First-principles data

r²SCAN run on NiCu2Zn [P4/mmm, no. 123], element: Ni finished: avg. screening shift (Ni 2p3/2) = -0.16 eV
r²SCAN run on WSb2O6 [P21, no. 4] finished: D_calc = 6.77 g/cc, energy above the convex hull of competing phases = -21 meV/atom, cohesion energy = 5.18 eV/atom [lab value: WSb2O6 (tungstibite, P21212): density 6.9 g/cm³ (single crystal)]
r²SCAN run on CsScCl3 [P63/mmc, no. 194] finished: formation energy per atom = -2.30 eV/atom
a calculation of effective masses (r2SCAN on HSE06's structure, without spin-orbit coupling) run on SrAgAsO4 [Cmcm, no. 63] finished: direction-averaged hole mass = 1.74 m₀, electron density-of-states effective mass = 0.39 m₀, electron effective mass in the lightest direction = 0.30 m₀, maximum directional electron effective mass = 0.49 m₀, energy separation to the next conduction band at the CBM = 2.54 eV, DOS effective mass md* for holes = 4.06 m₀
r2SCAN+rVV10 run on Li3TlCl6 [P-31c] finished: D_calc = 3.45 g/cc, energy above the convex hull of competing phases = 20 meV/atom, cohesion energy = 3.14 eV/atom
r²SCAN run on PbPtF8 [P1] finished: net magnetic moment μ = 0.00 μ_B/atom
r²SCAN run on Hf3CTe [Cmcm] finished: atomic volume = 18.1 Å³/atom
derived from G0W0 from r2SCAN run on NaInTe2 [I4/mcm] finished: computed fundamental band gap from G₀W₀ = 1.68 eV
r²SCAN run on Na4HfMo4O16 [I41/a, no. 88] finished: D_calc = 4.29 g/cc, energy above the convex hull of competing phases = -6 meV/atom, cohesion energy = 5.55 eV/atom
r2SCAN+rVV10 run on Li3Sr2I7 [C2/m, no. 12] finished: pressure dependence of the mean index of refraction d⟨n⟩/dP = 33.07 10⁻³ per GPa, largest stress-optical coefficient = 10.22 per TPa, maximum acousto-optic figure of merit M2 for longitudinal waves = 34.5 10⁻¹⁵ s³/kg, highest value of the Brillouin figure n⁷p²/(ρv) = 412 10⁻⁹ m² s/kg
r²SCAN run on BaZnAsH [P3m1, no. 156] finished: computed Kane energy EP of the lowest direct interband transition = 0.54 eV, computed absorption onset offset E_onset − Eg = 0.19 eV
r²SCAN run on Tc2FeP4 [Cm] finished: net magnetic moment μ = 0.00 μ_B/atom